Calculated properties

Mn₂La₃Sb₃O₁₄ [R3̄m, No. 166], In_Mn (8-fold site), substituted fraction x = 1/4 / PBEsol (remark: doubtful: the moment doesn't fit the electron count, so bands are partly filled on this k-mesh) / total spin moment per cell: 14.29 Bohr magnetons / largest single-site spin moment (m_max): 4.221 Bohr magnetons
AlScLu₂O₆ [R3, No. 146], Hf_Sc, substituted fraction x = 1/4 / BEEF-vdW / total spin moment per cell: 1 Bohr magnetons / largest single-site spin moment (m_max): 0.196 Bohr magnetons
Ba2Ag2AsSb [P-6m2], neutral As vacancy, 24-atom cell / LDA (remark: doubtful) / total spin moment per cell: 0.426 Bohr magnetons / largest single-site spin moment (m_max): 0.015 Bohr magnetons
ZnCdSSe [Pm, No. 6], Bi_S (site 1 of 4), Bi doping level: 12.5% / PBEsol (remark: doubtful: the moment doesn't fit the electron count, so bands are partly filled on this k-mesh) / total spin moment per cell: 0.556 Bohr magnetons / largest single-site spin moment (m_max): 0.123 Bohr magnetons
epsilon-MoO₃, Bi_Mo, Bi doping level: 25% / r2SCAN+rVV10 / total spin moment per cell: 1 Bohr magnetons
Ti₇AgZn₆O₂₁ [R3, No. 146], two solute atoms far from each other / r2SCAN / total spin moment per cell: 2 Bohr magnetons / largest single-site spin moment (m_max): 0.722 Bohr magnetons / energy of the pair relative to the two isolated defects: -0.282 eV
Ta₄Co₂PdSe₁₂, neutral Ta_Co in a sheet, simulation box of 38 atoms / PBEsol (remark: doubtful: the moment doesn't fit the electron count, so bands are partly filled on this k-mesh) / total spin moment per cell: 0.667 Bohr magnetons / largest single-site spin moment (m_max): 0.152 Bohr magnetons
AgScNa₂F₆ [R3, No. 146], neutral Fᵢ, simulation box of 30 atoms / PBEsol / total spin moment per cell: 1 Bohr magnetons / largest single-site spin moment (m_max): 0.286 Bohr magnetons
Y₃O₄Br [Cmcm, No. 63], S_Br, substituted fraction x = 1/4 / MGGAC / total spin moment per cell: 1.016 Bohr magnetons / largest single-site spin moment (m_max): 0.501 Bohr magnetons
AlSeO₄F [P1̄, No. 2], neutral Al_Se, simulation box of 28 atoms / MS0 / total spin moment per cell: 3 Bohr magnetons / largest single-site spin moment (m_max): 0.645 Bohr magnetons
Na2MnSnSe4 [P-4], neutral Na vacancy (site 1 of 2), 32-atom cell / r2SCAN / total spin moment per cell: 1 Bohr magnetons / largest single-site spin moment (m_max): 4.444 Bohr magnetons
CdCu₂GeTe₄ [I4̄2m, No. 121], Lu_Cd, substituted fraction x = 1/4 / HSEsol (remark: doubtful) / total spin moment per cell: 0.250 Bohr magnetons / largest single-site spin moment (m_max): 0.032 Bohr magnetons